DFT results

Q: What does r²SCAN give for an O atom (of a hydroxyl; neighbours Ga at 1.85 Å (which has 4 O), In at 2.15 Å (6 O); H at 0.974 Å; 0.97 Å from the defect) at interstitial H (charge +1; as a hydroxyl; nearest metals Ga at 2.4 Å, In at 2.6 Å, In at 2.7 Å, In at 3.0 Å and Ga at 3.1 Å) in amorphous ternary oxide containing indium and gallium in a mole ratio of 1 to 2 (remark: such values missed their lab check; a learned potential made the glass; the sign means little, as η is near 1)?
A: The ¹⁷O quadrupole coupling constant (C_Q) is 7.05 MHz and the quadrupole asymmetry parameter η is 0.94.